With LAK, we obtain for a neutral O interstitial in Sc2Se3 (P-31c) (40-atom cell, Se-rich) (remark: doubtful: it includes the strain energy of another functional's geometry) an energy of formation of -1.49 eV.
With DFT (PBEsol), we obtain for Zn$_3$AsPO$_8$ (P1) a ΔH$_f$ of -1.69 eV per atom.